Simulation summary

Within HISS, rhombohedral Sc2SnAs (space group R-3m, rhombohedral) is found to have a DOS within ~0.2 eV of EF of 0.263 states/eV per atom and a mean Fermi velocity ⟨vF⟩ of 7.103 10⁵ m/s.